compound  space group  system  method  remark  result
wollastonite-1A (CaSiO3)  -  at 600 K  DFT (r2SCAN)  -  median free path ℓ of the phonons that carry heat 15 nm; median group speed of heat-conducting phonon modes 3.8 km s⁻¹; median lifetime of the phonons responsible for heat conduction 3.3 ps
NiSr2N2  I4/mmm  at 600 K  DFT (r2SCAN)  -  lattice thermal conductivity (κ_l) along [100] 4.2 W/(m K); κ_L along b 4.2 W/(m K); c-axis lattice thermal conductivity 4.7 W/(m K)
SiSeS  Ima2  -  r²SCAN and r²SCAN+rVV10  -  max. EO coefficient r_ij 0.57 pm/V; maximum electro-optic figure of merit n³r 4.26 pm/V; maximum electro-optic figure of merit n³r/ε (ε along the field) 1.03 pm/V
Sr2GaIrO6  C2/m  -  DFT (r2SCAN)  has imaginary modes; may be too low, without LO-TO splitting  maximum phonon wavenumber 800 1/cm
Sb2S3  C2/m  conduction electrons  r²SCAN + spin-orbit coupling  -  maximum power factor divided by relaxation time at 300 K 7.1 ×10¹⁰ W/(m K² s); maximum power factor divided by relaxation time at 600 K 18 ×10¹⁰ W/(m K² s); maximum power factor divided by relaxation time at 900 K 27 ×10¹⁰ W/(m K² s)
ordered CdTe0.2S0.8  R3m  free holes  HSE06 + spin-orbit coupling  -  maximum power factor divided by relaxation time at 300 K 3.0 ×10¹⁰ W/(m K² s); maximum power factor divided by relaxation time at 600 K 5.1 ×10¹⁰ W/(m K² s); maximum power factor divided by relaxation time at 900 K 6.7 ×10¹⁰ W/(m K² s)
Mn2LaSiN  Cmcm  -  DFT (r2SCAN)  -  phonon free energy F_ph(50 K) 45 meV per atom; phonon free energy F_ph(100 K) 43 meV per atom; phonon free energy F_ph(200 K) 30 meV per atom; phonon free energy F_ph(298 K) 8 meV per atom; phonon free energy F_ph(600 K) -101 meV per atom; phonon free energy F_ph(1000 K) -304 meV per atom
Pb2OF2  P42/nmc  -  DFT (r2SCAN)  -  specific heat c_v at 298 K 0.245 J g⁻¹ K⁻¹